First-principles data

Formula & Symmetry & System & expt. & Method & Remark & Result \\
\hline
Li15Mg9Pd11AgSn12 & P3m1 & - & - & r2SCAN+rVV10 & - & crystal density 6.31 g/cm^3; formation energy with respect to competing phases 0 meV atom⁻¹; atomization energy per atom 3.37 eV atom⁻¹; density of states at the Fermi level 0.28 per eV per atom \\
manganotapiolite (MnTa2O6) & - & - & MnTa2O6 (Pbcn): static permittivity 20.3 (ceramic, microwave frequency) & PBEsol+U & - & total (electronic + ionic) dielectric constant 36 \\
jadeite (NaAlSi2O6) & C2/c & temperature: 300 & thermal conductivity 6.661 W/(m K) (jadeite) & r2SCAN & - & lattice thermal conductivity along the c axis at 300 K (BTE, r2SCAN) 11.97 W/(m·K) \\
cubic Ca3 Pd4 Y1 & Im-3m & - & - & r2SCAN & - & E_f -0.7 eV atom⁻¹ \\
monoclinic As1 In3 Se3 & Cm & - & - & TASK & - & theoretical min. direct gap minus E_g (TASK mGGA) 0.03 eV \\
HfSe & P-6m2 & - & - & r2SCAN, from the Fermi surface & - & ⟨ħω_p⟩ 0.99 eV \\
Ba2ZnMoO6 & Fm-3m & temperature: 900, bands: hse06, carriers: electrons, doping: 19 & - & r2SCAN's bands fitted to HSE06's (with spin-orbit coupling) & - & energy gap E_g of the band structure used, at the HSE06+SOC level 3.61 eV \\
trigonal Ca1 Mg1 N2 Sc1 & P3m1 & - & - & r2SCAN & - & K_0 71 GPa \\
RhBO3 & R-3c & - & - & r2SCAN & - & crystal density 5.96 g/cm^3; formation energy with respect to competing phases -39 meV atom⁻¹; atomization energy per atom 5.79 eV atom⁻¹ \\
trigonal Cr1 O6 Te1 Y1 & P-31c & - & - & r2SCAN+U & without scattering by spins & a-axis lattice thermal conductivity κ_lat at 300 K (r2SCAN+U, phonon BTE) 14.13 W/(m·K); r2SCAN+U phonon thermal conductivity in the b direction at 300 K from the Boltzmann transport equation 14.13 W/(m·K); κ_L along c at 300 K (r2SCAN+U, phonon BTE) 9.53 W/(m·K); largest principal value of the r2SCAN+U BTE lattice thermal conductivity tensor at 300 K 14.13 W/(m·K); κ_l,avg (300 K, isotopically pure, BTE, r²SCAN+U) 12.73 W/(m·K) \\
rhombohedral S1 Sb2 Te2 & R3m & temperature: 300, bands: hse06, carriers: holes, doping: 19 & - & AMSET without the carriers' screening of phonons (r2SCAN's bands fitted to HSE06's, with spin-orbit coupling) & - & hole mobility at 300 K (AMSET) 115 cm2/V·s; hole mobility μ_h at 300 K along the second-highest-mobility axis (AMSET) 148 cm2/V·s; relative contribution of polar optical phonons to hole scattering in the pure crystal at 300 K 89 %; polar optical phonon scattering rate of holes in the pure crystal at 300 K 47.9 per ps; μ_h (p = 10¹⁹ cm⁻³, 300 K, AMSET) 95 cm2/V·s; AMSET electrical conductivity at 300 K for a hole concentration of 10¹⁹ cm⁻³ 151 S/cm \\
rhombohedral Be2 C3 Ti2 & R-3m & - & - & r2SCAN & - & electrical resistivity due to phonon scattering at 300 K in the direction of highest conductivity, calculated with r²SCAN 10.57 micro-ohm cm; resistivity anisotropy ρ_max/ρ_min (r2SCAN) 3.08; phonon-limited resistivity at 77 K from the Ziman formula (r2SCAN) 0.45 micro-ohm cm; temperature coefficient of resistivity (TCR) due to electron-phonon scattering at 300 K 0.567 % per K; Drude momentum relaxation time at T = 300 K calculated with r²SCAN 30.1 fs; unscreened plasma frequency ω_p from the r²SCAN functional 3.45 eV \\
tetragonal Be1 Hg1 Se2 & I-42d & - & - & r2SCAN+rVV10 & - & total magnetic moment per atom 0.0 μB/atom \\
orthorhombic Cd1 Sb2 Zn1 & P212121 & temperature: 300, bands: hse06, carriers: electrons, doping: 19 & - & AMSET without the carriers' screening of phonons (r2SCAN's bands fitted to HSE06's, with spin-orbit coupling) & - & Seebeck coefficient calculated with AMSET at 300 K and an electron concentration of 10¹⁹ cm⁻³ -236 μV/K; AMSET-calculated power factor (PF) at 300 K, maximised over electron concentration 49.9 μW/(cm K²); n-type PF_max at 300 K (AMSET, best axis) 60.3 μW/(cm K²); n-type power factor anisotropy at 300 K (AMSET, best-axis peak over worst-axis value at the same doping) 1.6; maximum figure of merit zT under electron doping at 300 K using an assumed lattice thermal conductivity 0.89 \\
monoclinic N3 O4 Ti5 & C2/m & - & - & r2SCAN & - & crystal density 4.59 g/cm^3; formation energy with respect to competing phases 52 meV atom⁻¹; atomization energy per atom 6.68 eV atom⁻¹; density of states at the Fermi level 0.30 per eV per atom \\
tetragonal Ca2 In13 Sb1 & P4/mmm & - & - & r2SCAN+rVV10 & - & ratio of the second-largest to the largest principal plasma energy 1; α_sol (flat surface) 15 %; visible light transmittance of a film 10 nm thick 17 %; localized surface plasmon resonance quality factor −ε_1/ε_2 at 532 nm 2.08; reflectance at 532 nm 85 %; difference in reflectivity between polarization directions at a wavelength of 532 nm 4 points \\